First-principles data

Al(N(CH3)2)2(dmap) adsorbed on Al/Cu-terminated η2-CuAl(001) (axes b < c < a), dmap: 1-dimethylamino-2-propoxide by rev-vdW-DF2 → d(C–O) in the adsorbate 1.45 Å, maximum C-N bond length within the adsorbate 1.50 Å, d(Al–N) in the adsorbate 1.94 Å
CH$_{2}$C(O)CHCC adsorbed on the Al/Ru-terminated RuAl(110) surface by rev-vdW-DF2 → d(C–O) in the adsorbate 1.37 Å